First-principles data

## Rh contact to AlAs (110)
r2SCAN results
interface energy per unit area: -0.130 J/m^2

## Ru on CdS(10-10)
r2SCAN results
interface energy per unit area: 1.34 J/m^2

## PdIn contact to BeTe (110)
r2SCAN results
interface energy per unit area: 0.827 J/m^2

## Ca contact to ZnTe (110)
r2SCAN results
interface energy per unit area: -3.65 J/m^2

## Sb contact to InGaP2 (001)
r2SCAN results
interface energy per unit area: 0.564 J/m^2

## La contact to BP (001)
r2SCAN results
interface energy per unit area: -1.56 J/m^2

## Pt contact to BAs (001)
r2SCAN results
interface energy per unit area: -0.422 J/m^2

## Sr contact to ZnTe (110)
r2SCAN results
interface energy per unit area: -3.81 J/m^2

## Tb contact to CdS (000-1)
r2SCAN results
interface energy per unit area: -4.21 J/m^2

## CaSi contact to InAlP2 (001)
r2SCAN results
interface energy per unit area: -0.430 J/m^2

## Lu contact to AlSb (110)
r2SCAN results
interface energy per unit area: -1.40 J/m^2

## Nb contact to SiGe (110)
r2SCAN results
interface energy per unit area: 0.111 J/m^2

## Ta contact to ZnTe (110)
r2SCAN results
interface energy per unit area: 0.991 J/m^2

## TiC contact to GaP (110)
r2SCAN results
interface energy per unit area: 0.437 J/m^2

## RhSi on BP(001)
r2SCAN results
interface energy per unit area: 1.33 J/m^2

## VSi2 contact to AlSb (110)
r2SCAN results
interface energy per unit area: 1.35 J/m^2

## Li contact to GaAs (110)
r2SCAN results
interface energy per unit area: -3.42 J/m^2

## Ni2Si contact to Si (001)
r2SCAN results
interface energy per unit area: 1.13 J/m^2

## AuGa2 contact to Cd2SeTe (110)
r2SCAN results
interface energy per unit area: 0.545 J/m^2

## TaC on BAs(001)
r2SCAN results
interface energy per unit area: 2.00 J/m^2

## Na contact to ZnTe (001)
r2SCAN results
interface energy per unit area: -2.25 J/m^2

## Pd contact to InGaAs2 (110)
r2SCAN results
interface energy per unit area: -1.35 J/m^2

## Pt2Si contact to AlSb (001)
r2SCAN results
interface energy per unit area: -0.0488 J/m^2

## Tm contact to CdS (0001)
r2SCAN results
interface energy per unit area: -4.72 J/m^2